DFT results

When FeB-type lanthanum monosilicide (space group Pnma) is calculated with DFT (r2SCAN), the states at the Fermi level per eV per atom of its element (La 5d) is 0.96, the states at the Fermi level per eV per atom of its element (La 4f) is 0.081 and the states at the Fermi level per eV per atom of its element (Si 3p) is 0.20.

We ran DFT (r2SCAN) on LiPt (space group P-6m2) and found that its daylight through a 10 nm film is 41 %.

When Bi(0001) on LaScO3(010) (orthorhombic perovskite structure) is calculated with r2SCAN+rVV10 (remark: this method failed a lab check: a work of adhesion's change between two substrates), the work of separation is 0.30 J/m².

When 197Au Mössbauer spectroscopy of Ca3Au2Sn (space group P4/mmm) is calculated with DFT (r2SCAN), the quadrupole splitting (Au) is 0.85 mm/s, the field gradient Vzz (Au) is 7.99 ×10²¹ V/m² and the field gradient's asymmetry (Au) is 0.00.

We ran r2SCAN + spin-orbit coupling on MnNi5Pt6 (space group Cmmm) and found that its orbital moments (spins along c, Mn) is 0.025 μB and its orbital moments (spins along a, Mn) is 0.033 μB.

We ran DFT (r2SCAN) on Zr3MnRh2 (space group Cmmm) and found that its Curie temperature is 777 K, its spin wave stiffness is 639 meV Å² and its exchange stiffness is 5.7 pJ/m.

When Ti4NiPd (space group P4/mmm) is calculated with DFT (r2SCAN), the lowest plasmon is 11.50 eV.

When Sc3Co2Pt (space group P4/mmm) is calculated with DFT (r2SCAN), the field gradient Vzz (Pt) is -14.4 ×10²¹ V/m² and the field gradient's asymmetry (Pt) is 0.00.

We ran r2SCAN with HSE06 band edges on Sc incorporated on the Zr sublattice in zirconium diphosphate (ZrP2O7) (space group Pnnm) (in the growth limit that most favours this defect) (remark: further charges may be stable; The perfect crystal gains by a distortion that a defect or a carrier set off in another calculation, so it is probably unstable at 0 K, and these numbers are for the undistorted form) and found that its formation energy with Fermi level in mid gap is 0.12 eV.

When Na6OsO6 (space group R-3) is calculated with r2SCAN shifted to the HSE06 gap, the refractive index at 589 nm is 1.23.

We ran r2SCAN + spin-orbit coupling on ZrFeNi (space group Imma) and found that its magnetic anisotropy constant is 0.58 MJ/m³ and its magnetic anisotropy energy is 0.15 meV per magnetic atom.

When Zn5Te4S (space group Imm2) is calculated with r2SCAN+rVV10, the vibrational free energy (200 K) is -3 meV/atom.